Simulation summary

When hexagonal Be (P63/mmc, No. 194) (under [0001] uniaxial tensile stress) is calculated with RPBE, the true stress σ at a tensile strain of 15% is 21.1 GPa, the true stress σ at a tensile strain of 17.5% is 21.0 GPa, the true stress σ at a tensile strain of 20% is 20.9 GPa and the true stress σ at a tensile strain of 22.5% is 20.7 GPa.
We ran RPBE on tetragonal Sn (I41/amd, No. 141) (β-tin-type (A5) structure, tensile loading along [100] with all remaining stresses relaxed to zero) (remark: so low a stress is rough, and there may be a later peak; the structure may change to another form before the highest stress) and found that its true stress σ at a tensile strain of 1.38% is 0.09 GPa and its true stress σ at a tensile strain of 1.75% is 0.10 GPa.
We ran GGA-PBEsol on cubic LiF (Fm-3m, No. 225) (under [111] uniaxial tensile stress) (remark: past the first instability in r2SCAN) and found that its true stress σ at a tensile strain of 17.5% is 22.1 GPa, its true stress σ at a tensile strain of 20% is 24.5 GPa, its true stress σ at a tensile strain of 22.5% is 26.5 GPa, its true stress σ at a tensile strain of 25% is 28.4 GPa, its true stress σ at a tensile strain of 27.5% is 30.1 GPa and its true stress σ at a tensile strain of 30% is 31.5 GPa.
We ran r²SCAN on cubic CdS (F-43m, No. 216) (under [100] uniaxial tensile stress) (remark: past the first instability in r2SCAN) and found that its true stress σ at a tensile strain of 40% is 21.5 GPa, its true stress σ at a tensile strain of 42.5% is 22.5 GPa, its true stress σ at a tensile strain of 45% is 23.4 GPa, its true stress σ at a tensile strain of 47.5% is 23.9 GPa, its true stress σ at a tensile strain of 50% is 24.3 GPa and its true stress σ at a tensile strain of 52.5% is 24.3 GPa.
We ran r²SCAN on cubic Al (Fm-3m, No. 225) (constant hydrostatic P = 8 GPa, tension ∥ [111], other σij relaxed, σ and ε referenced to the state under P alone) (remark: past the first instability in r2SCAN) and found that its true stress σ at a tensile strain of 17.5% is 18.0 GPa.
When an ordered substitutional alloy with Ga occupying 1/16 of the Cu sites in Cu (Fm-3m, No. 225) (charge-neutral Cu15Ga supercell (Im-3m) under uniaxial tensile stress along [110]) is calculated with GGA-PBEsol, the true stress σ at a tensile strain of 1% is 1.39 GPa, the true stress σ at a tensile strain of 2.5% is 3.11 GPa, the true stress σ at a tensile strain of 5% is 4.79 GPa, the true stress σ at a tensile strain of 6.2% is 5.05 GPa, the true stress σ at a tensile strain of 7.5% is 5.17 GPa and the true stress σ at a tensile strain of 8.1% is 5.10 GPa.
When cubic BeSe (F-43m, No. 216) (under [100] uniaxial tensile stress) is calculated with r²SCAN, the true stress σ at a tensile strain of 1% is 1.06 GPa, the true stress σ at a tensile strain of 2.5% is 2.68 GPa, the true stress σ at a tensile strain of 5% is 5.46 GPa, the true stress σ at a tensile strain of 7.5% is 8.30 GPa, the true stress σ at a tensile strain of 10% is 11.1 GPa and the true stress σ at a tensile strain of 12.5% is 13.9 GPa.
We ran GGA-PBEsol on an ordered substitutional alloy with Mn occupying 1/8 of the In sites in InP (F-43m, No. 216) (In7MnP8 (F-43m), uncharged cell, stretched in the [111] direction with all other strains free to relax) and found that its true stress σ at a tensile strain of 15% is 12.2 GPa, its true stress σ at a tensile strain of 17.5% is 13.0 GPa, its true stress σ at a tensile strain of 19.1% is 13.2 GPa, its true stress σ at a tensile strain of 20% is 13.2 GPa, its true stress σ at a tensile strain of 21.2% is 12.9 GPa and its true stress σ at a tensile strain of 22.5% is 12.4 GPa.
When SiO2 (P41212) (α-cristobalite structure, in tension along [001], other stresses relaxed) is calculated with RPBE, the true stress σ at a tensile strain of 1% is 0.49 GPa and the true stress σ at a tensile strain of 2.5% is 1.25 GPa.
We ran RPBE on cubic VN (Fm-3m, No. 225) (under [111] uniaxial tensile stress) (remark: in r2SCAN the structure is unstable, or nearly so, even before it's strained) and found that its true stress σ at a tensile strain of 45% is 98.7 GPa, its true stress σ at a tensile strain of 47.5% is 99.4 GPa, its true stress σ at a tensile strain of 50% is 99.6 GPa, its true stress σ at a tensile strain of 52.5% is 99.4 GPa, its true stress σ at a tensile strain of 55% is 98.6 GPa and its true stress σ at a tensile strain of 57.5% is 97.0 GPa.
We ran RPBE on an ordered substitutional alloy with B occupying 1/8 of the Ga sites in GaAs (F-43m, No. 216) (Ga7BAs8 (F-43m), uncharged cell, stretched in the [111] direction with all other strains free to relax) (remark: the structure may change to another form before the highest stress) and found that its true stress σ at a tensile strain of 11.2% is 6.88 GPa, its true stress σ at a tensile strain of 12.5% is 7.18 GPa, its true stress σ at a tensile strain of 13.8% is 7.51 GPa and its true stress σ at a tensile strain of 16.2% is 7.91 GPa.
We ran RPBE on tetragonal Ru2Al3 (I4/mmm, No. 139) (Os2Al3 structure, under uniaxial tensile stress along [110]) and found that its true stress σ at a tensile strain of 1% is 2.70 GPa, its true stress σ at a tensile strain of 2.5% is 6.54 GPa, its true stress σ at a tensile strain of 5% is 12.2 GPa and its true stress σ at a tensile strain of 7.5% is 16.8 GPa.
When hexagonal CdSe (P63mc, No. 186) (hexagonal wurtzite, tensile loading parallel to [2-1-10], cell otherwise free to deform) is calculated with r²SCAN, the true stress σ at a tensile strain of 15% is 4.55 GPa, the true stress σ at a tensile strain of 17.5% is 4.89 GPa, the true stress σ at a tensile strain of 20% is 5.10 GPa, the true stress σ at a tensile strain of 21.4% is 5.14 GPa, the true stress σ at a tensile strain of 22% is 5.16 GPa and the true stress σ at a tensile strain of 22.5% is 5.11 GPa.
We ran r²SCAN on cubic CoAl (Pm-3m, No. 221) (uniaxial deformation normal to the (100) planes, Poisson effect suppressed) (remark: run without spin, though a magnetic state lies lower at the highest stress; past the first instability in r2SCAN) and found that its true stress σ at a tensile strain of 30% is 35.9 GPa, its true stress σ at a tensile strain of 33% is 36.9 GPa, its true stress σ at a tensile strain of 36% is 37.9 GPa, its true stress σ at a tensile strain of 39% is 38.7 GPa, its true stress σ at a tensile strain of 42% is 39.5 GPa and its true stress σ at a tensile strain of 45% is 40.3 GPa.
When Mo3Al (Pm-3n) (Cr3Si-type structure, in tension along [100], other stresses relaxed) is calculated with r²SCAN, the true stress σ at a tensile strain of 1% is 3.79 GPa, the true stress σ at a tensile strain of 2.5% is 9.05 GPa, the true stress σ at a tensile strain of 5% is 16.8 GPa, the true stress σ at a tensile strain of 7.5% is 23.4 GPa, the true stress σ at a tensile strain of 10% is 28.7 GPa and the true stress σ at a tensile strain of 12.5% is 32.9 GPa.
When ZrN (Fm-3m) (under a constant hydrostatic tension of 2 GPa, in tension along [111], other stresses relaxed, stress and strain counted from the hydrostatic state) is calculated with GGA-PBEsol, the true stress σ at a tensile strain of 1% is 3.19 GPa, the true stress σ at a tensile strain of 2.5% is 7.99 GPa, the true stress σ at a tensile strain of 5% is 15.9 GPa, the true stress σ at a tensile strain of 7.5% is 23.8 GPa, the true stress σ at a tensile strain of 10% is 31.6 GPa and the true stress σ at a tensile strain of 12.5% is 39.1 GPa.
We ran RPBE on cubic GaSb (F-43m, No. 216) (constant hydrostatic P = 4 GPa, tension ∥ [111], other σij relaxed, σ and ε referenced to the state under P alone) and found that its true stress σ at a tensile strain of 1% is 0.95 GPa, its true stress σ at a tensile strain of 2.5% is 2.38 GPa, its true stress σ at a tensile strain of 5% is 4.62 GPa, its true stress σ at a tensile strain of 7.5% is 6.63 GPa, its true stress σ at a tensile strain of 10% is 8.37 GPa and its true stress σ at a tensile strain of 12.5% is 9.77 GPa.
We ran RPBE on an ordered alloy with In on 1 of 16 Ge sites in Ge (Fd-3m) (neutral Ge15In cell of symmetry F-43m, in tension along [111], other stresses relaxed) and found that its true stress σ at a tensile strain of 15% is 9.37 GPa, its true stress σ at a tensile strain of 16.2% is 9.42 GPa, its true stress σ at a tensile strain of 17.5% is 9.31 GPa, its true stress σ at a tensile strain of 18.8% is 9.17 GPa and its true stress σ at a tensile strain of 20% is 8.84 GPa.